Simulation summary

| crystal | system | theory | remark | result |
|---|---|---|---|---|
| the aqueous oxidation of the Ga-P bond of Ga(OH)2(H2O)-PH2 (a cluster model of GaP) by H2O2 | 4 further explicit waters, etchant at 1 mol/L, multistep oxidation | PBE0-D3(BJ)/SMD//B3LYP-D4 | this method missed its lab check; includes the metal's uptake of water; the metal may hold too few waters | Gibbs free energy of the reactant complex relative to the separated reactants at 25 °C -17.4 kJ/mol; Gibbs energy change at 25 °C on going from the separated reactants to transition state 1 (Ga-O formation accompanied by 2 H transfers) 25.3 kJ/mol; G(first intermediate) − G(separated reactants) at 25 °C (intermediate with the bond intact and a new non-water group on the metal) -10.4 kJ/mol; Gibbs free energy change from the isolated reactants to the second transition state (involving 2 H transfers) at 25 °C 47.6 kJ/mol; ΔG of the second intermediate vs. separated reactants (bond intact, new ligand other than H2O on the metal, 25 °C) 12.4 kJ/mol; free energy of transition state 3 relative to the isolated reactants, P-O bond forming while the Ga-P and O-O bonds break with H transfer, 25 °C 79.0 kJ/mol |
| SiO2 on the polar faces of GaN | Si atom (bonded to 2 O at 1.64 to 1.67 Å, 1 N at 1.79 Å and 1 Ga at 2.48 Å; 1.4 Å from the defect's centre; 1.1 Å into the amorphous SiO2 from the interface at the N face (000-1) of GaN) at an O vacancy (charge 0; 1.7 Å into the amorphous SiO2 from the interface at the N face (000-1) of GaN) in a stack | r2SCAN ΔSCF on HSE06 geometries | atoms' shifts narrowly missed their lab check; one small model of the interface; the frozen core made Si's shifts 12% too large in test molecules | Si 2p BE shift (reference: mean peak position inside the amorphous SiO₂, defect absent) -1.09 eV |
| 1L-SnSe₂ on polar 1L-Al₂Se₃ (α-In₂Se₃ type) | commensurate 1×1/1×1 heterobilayer, strain applied to the polar layer, whose dipole points at SnSe₂ on its 4-fold coordinated face | rev-vdW-DF2 | not checked against measurements; rough, as the gap is nearly or fully closed | change in electrostatic potential from the vacuum below to the vacuum above 1.325 V |
| CH₃NHCH₂CH₂N(CH₃)CH₃* on Al-terminated NiAl(100) | - | rev-vdW-DF2 | - | minimum adsorbate–surface N–Al distance 2.10 Å; max. C-N bond length (adsorbate) 1.49 Å; d_C–C of the adsorbed species 1.53 Å |